Simulation summary

Formula  Symmetry  System  Method  Cleavage energy [J/m²]
3R-MoSe2  -  2D sheet, 4L  PBE+D3(BJ)  0.57
β-PbO  Pbcm  sheet, 2 layers  MACE-MPA-0+D3(BJ) (machine-learned potential)  0.47
SnSSe  C2/m, monoclinic  2D sheet, 2L  MACE-MPA-0+D3(BJ) (machine-learned potential)  0.38
In3GaSe3S  Pm, monoclinic  2D sheet, 2L  PBE+D3(BJ)  0.31